First-principles data

compound, space group, case, theory, remark, result
Ir-Co-Al compound Ir3CoAl6, #156, -, AM05, -, density of states within about 0.2 eV of the Fermi energy 0.575 states/eV per atom
L12 PtCo3, -, at 10 gigapascals, PBEsol, without LO-TO splitting, highest Γ-point phonon frequency 249 cm^-1
GaAlAsP, #25, (010) plane strained biaxially by -2.4%, r²SCAN, -, effective mass of electrons 0.34 m_e
Ta6CN5, #10, -, PET-MAD-S 1.6 (machine-learned potential), -, cell volume per atom 10.8 Å³ per atom
WTaS2Se2, #156, (0001) plane strained biaxially by +3%, PBE+D3(BJ), -, perpendicular strain ε⊥ along the (0001) normal -0.827 %
InBiO2S, #107, -, vdW-DF-cx, doubtful: the gap is so narrow that the bands may be inverted, mh* (harmonic average over directions) 0.872 m_e
WAsO4, #88, -, PET-OMat-S (machine-learned potential), -, lowest optical phonon frequency at Γ (imaginary shown as negative) 31.77 cm^-1
AgBF4 (silver fluoroborate), #63, -, GW (G₀W₀@PBE), -, theoretical lowest direct band-gap energy E_dir 7.205 eV
TaN (tantalum mononitride), #194, (0001) plane strained biaxially by -1.5%, PBEsol, -, lowest optical phonon frequency at Γ (imaginary shown as negative) 153.1 cm^-1
SnGeSe4, #164, -, PBE+D3(BJ), -, lowest optical phonon frequency at Γ (imaginary shown as negative) 31.49 cm^-1
sodium lithium sulfide NaLiS2, #156, "75% unlike-species pairs, P3m1 ordering", MACE-MPA-0 (machine-learned potential), -, shear modulus (VRH average) 10.69 GPa; VRH Young's modulus 28.23 GPa; C11 45.26 GPa; C12 24.21 GPa; C13 9.78 GPa; C33 56.97 GPa
Pb2CuO3, Immm, -, MACE-MPA-0 (machine-learned potential), -, cell volume per atom 15.6 Å³ per atom
MoNbS3Se, #156, -, RPBE, -, density of states within about 0.2 eV of the Fermi energy 0.453 states/eV per atom
Ga5BP6, #8, -, PBEsol, -, formation energy per atom -0.34 eV/atom
α-cristobalite silicon dioxide, -, "ε_[110] = -2%, uniaxial", Vashishta (force field), -, "E(ε) − E(0) 0.902 meV atom⁻¹; uniaxial stress (+ tensile, − compressive) -1.050 GPa"
tantalum indium arsenide TaInAs, #5, -, PET-OMat-S (machine-learned potential), -, bulk modulus B 92 GPa